ωB97M-V//ωB97X-D3(BJ) run on the gas-phase dissociative electron attachment e⁻ + GeH3(NiPr2) → GeH3⁻ + NiPr2 (remark: not checked against measurements) finished: reaction threshold energy from thermochemistry at 0 K = 1.28 eV
ωB97M-V//ωB97X-D3(BJ) run on the gas-phase ion-pair formation e⁻ + Mo(NtBu)2Me → Mo(NtBu)2⁺ + CH3⁻ + e⁻ (remark: not checked against measurements) finished: reaction threshold energy from thermochemistry at 0 K = 9.15 eV
ωB97M-V//ωB97X-D3(BJ) run on the gas-phase ion-pair formation e⁻ + Ge(O)Me2 → Ge(O)Me⁻ + CH3⁺ + e⁻ (remark: not checked against measurements) finished: reaction threshold energy from thermochemistry at 0 K = 10.51 eV
PBE0-D3(BJ)//ωB97X-D3(BJ) run on the gas-phase ion-pair formation e⁻ + TaCl4(OtBu) → TaCl3(OtBu)⁺ + Cl⁻ + e⁻ (remark: not checked against measurements) finished: reaction threshold energy from thermochemistry at 0 K = 6.56 eV
r2SCAN-D4//ωB97X-D3(BJ) run on gas-phase ion-pair formation e⁻ + SnMe(CF3) → Sn(CF3)⁺ + CH3⁻ + e⁻ (remark: not checked against measurements) finished: reaction threshold energy from thermochemistry at 0 K = 10.16 eV
PBE0-D3(BJ)//ωB97X-D3(BJ) run on gas-phase dissociative ionization e⁻ + nacnac → CH3NC(CH3)CHC(CH3)NCH2⁺ + H + 2 e⁻, parent molecule: the neutral radical of the N,N'-dimethyl-2,4-pentanediiminato ligand (remark: not checked against measurements) finished: reaction threshold energy from thermochemistry at 0 K = 9.41 eV
B2GP-PLYP-D3(BJ)//ωB97X-D3(BJ) run on gas-phase DEA pathway from GaCl(OH)₂ to the fragment anion OH⁻ and its neutral counterpart GaCl(OH) (remark: not checked against measurements) finished: reaction threshold energy from thermochemistry at 0 K = 2.56 eV
PBE0-D3(BJ)//ωB97X-D3(BJ) run on gas-phase ion-pair production with cation rearrangement (e⁻ + Mo(CF₃)F₅ → Mo(CF₃)F₄⁺ + F⁻ + e⁻) (remark: not checked against measurements) finished: reaction threshold energy from thermochemistry at 0 K = 9.31 eV
PBE0-D3(BJ)//ωB97X-D3(BJ) run on the gas-phase ion-pair formation e⁻ + SnF(NH2)2 → SnF(NH2)⁺ + NH2⁻ + e⁻ (remark: not checked against measurements) finished: reaction threshold energy from thermochemistry at 0 K = 9.61 eV
ωB97M-V//ωB97X-D3(BJ) run on gas-phase dissociative electron attachment e⁻ + GaHEt2 → GaEt2⁻ + H (remark: not checked against measurements) finished: reaction threshold energy from thermochemistry at 0 K = 2.35 eV
r2SCAN-D4//ωB97X-D3(BJ) run on gas-phase dissociative ionization e⁻ + styrene → Ph + C2H3⁺ + 2 e⁻ finished: reaction threshold energy from thermochemistry at 0 K = 13.35 eV
ωB97M-V//ωB97X-D3(BJ) run on gas-phase dissociative electron attachment e⁻ + SiH2(NMe2) → SiH(NMe2) + H⁻ (remark: not checked against measurements) finished: reaction threshold energy from thermochemistry at 0 K = 1.27 eV
B2GP-PLYP-D3(BJ)//ωB97X-D3(BJ) run on gas-phase dissociative electron attachment e⁻ + BHEt2 → BHEt + C2H5⁻ (remark: not checked against measurements) finished: reaction threshold energy from thermochemistry at 0 K = 4.52 eV
B2GP-PLYP-D3(BJ)//ωB97X-D3(BJ) run on gas-phase ion-pair production with cation rearrangement (e⁻ + AlCl₂(OCH₂CF₃) → AlCl(OCH₂CF₃)⁺ + Cl⁻ + e⁻) (remark: not checked against measurements) finished: reaction threshold energy from thermochemistry at 0 K = 8.12 eV
B2GP-PLYP-D3(BJ)//ωB97X-D3(BJ) run on gas-phase dissociative ionization e⁻ + ZnMe(NCO) → ZnMe⁺ + NCO + 2 e⁻ (remark: not checked against measurements) finished: reaction threshold energy from thermochemistry at 0 K = 11.95 eV
PBE0-D3(BJ)//ωB97X-D3(BJ) run on gas-phase EI fragmentation SbHF + e⁻ → [SbH]⁺ + F + 2e⁻ (remark: not checked against measurements) finished: reaction threshold energy from thermochemistry at 0 K = 12.81 eV
PBE0-D3(BJ)//ωB97X-D3(BJ) run on the gas-phase dissociative electron attachment e⁻ + SnMe3(NH2) → SnMe3⁻ + NH2 (remark: not checked against measurements) finished: reaction threshold energy from thermochemistry at 0 K = 1.71 eV
CCSD(T)//ωB97X-D3(BJ) run on the gas-phase dissociative electron attachment e⁻ + HfCl2(NMe2) → HfCl(NMe2) + Cl⁻ (remark: not checked against measurements; the spin-orbit correction may lower a closed shell slightly too much) finished: reaction threshold energy from thermochemistry at 0 K = 1.56 eV
r2SCAN-D4//ωB97X-D3(BJ) run on electron-impact fragmentation of Rh(CO)(PF₃) gas into the anion Rh(PF₃)⁻ and the cation CO⁺ (remark: not checked against measurements) finished: reaction threshold energy from thermochemistry at 0 K = 14.27 eV
PBE0-D3(BJ)//ωB97X-D3(BJ) run on gas-phase ion-pair formation e⁻ + SiHMe(OEt) → SiH(OEt)⁺ + CH3⁻ + e⁻ (remark: not checked against measurements) finished: reaction threshold energy from thermochemistry at 0 K = 10.61 eV
r2SCAN-D4//ωB97X-D3(BJ) run on gas-phase EI fragmentation GeF₂Cl + e⁻ → [GeF₂]⁺ + Cl + 2e⁻ (remark: not checked against measurements) finished: reaction threshold energy from thermochemistry at 0 K = 13.23 eV
r2SCAN-D4//ωB97X-D3(BJ) run on the gas-phase dissociative electron attachment e⁻ + SiF(NMe2)3 → SiF(NMe2)2 + NMe2⁻ (remark: not checked against measurements) finished: reaction threshold energy from thermochemistry at 0 K = 3.56 eV
ωB97M-V//ωB97X-D3(BJ) run on dissociative electron attachment to gas-phase TiFCl₂ yielding Cl⁻ and TiFCl (remark: not checked against measurements) finished: reaction threshold energy from thermochemistry at 0 K = 1.02 eV
CCSD(T)//ωB97X-D3(BJ) run on ion-pair production in the gas phase (e + CHFBr → CFBr⁺ + H⁻ + e) (remark: not checked against measurements) finished: reaction threshold energy from thermochemistry at 0 K = 12.35 eV